DFT results

Crystal & Space group & Case & Method & Theoretical band gap [eV] \\
\hline
NiCu3Ag2 & P-3m1 & -1% uniaxial strain along [0001] & DFT (LDA) & 0.00 \\